DFT results

Formula & Functional & Largest Al-Cl bond length inside the adsorbate [Å] \\
\hline
Al(EtCp)Cl2 adsorbed on Al-terminated RuAl(100) & rev-vdW-DF2 & 2.35 \\